r2SCAN run on Ti3VB4 (Cm, No. 8) finished: volume = 10.2 Å³ per atom